Calculated properties

- ZnRhBa$_{2}$ (P6$_{3}$/mmc): r2SCAN+rVV10 magnetic moment 0.00 μB/atom